[rev-vdW-DF2] Zn(C2H5)F adsorbed on the Ir (111) facet (remark: some starts fell apart, so it may be short-lived): zero-point energy change on adsorption = -0.02 eV, net Bader charge on the adsorbate = -0.08 e, work function change on adsorption (one adsorbate per 1.03 nm²) = -0.28 eV, highest harmonic wavenumber of the adsorbate = 3006 cm-1
[rev-vdW-DF2] Ru(EtCp)(dmpd) adsorbed on Ru(10-11), dmpd: 2,4-dimethylpentadienyl: zero-point energy change on adsorption = -0.16 eV, net Bader charge on the adsorbate = -0.15 e, work function change on adsorption (one adsorbate per 1.59 nm²) = -1.52 eV, highest harmonic wavenumber of the adsorbate = 3144 cm-1
[rev-vdW-DF2] PH3 adsorbed on the Co (0001) facet (remark: some starts fell apart, so it may be short-lived): zero-point energy change on adsorption = 0.08 eV, net Bader charge on the adsorbate = 0.11 e, work function change on adsorption (one adsorbate per 0.85 nm²) = -0.70 eV, highest harmonic wavenumber of the adsorbate = 2309 cm-1
[rev-vdW-DF2] Al(N(CH3)2)2[CH3C(NCH3)2] surface species on the Al/Ni-terminated (110) facet of NiAl, Me-amd: N,N'-dimethylacetamidinate: zero-point energy change on adsorption = 0.13 eV, net Bader charge on the adsorbate = -0.44 e, work function change on adsorption (one adsorbate per 1.64 nm²) = -1.51 eV, highest harmonic wavenumber of the adsorbate = 3066 cm-1